First-principles data

We ran EAM (force field) on NiPdFe (I4mm, No. 107) and found that its volume is 12.6 Å³/atom.
When Ga₂CoNb (P4/mmm, No. 123) (-2% strain applied along the [100] axis) is calculated with GGA-PBEsol, the volume is 13.6 Å³/atom.
We ran PET-OMat-S (machine-learned potential) on Cu₂GeSeTe₂ (Cmc2₁, No. 36) and found that its volume is 25.8 Å³/atom.
When Hf₂Mg₂AsP₃ (Pm, No. 6) (at p = 3 GPa) is calculated with r²SCAN, the volume is 18.6 Å³/atom.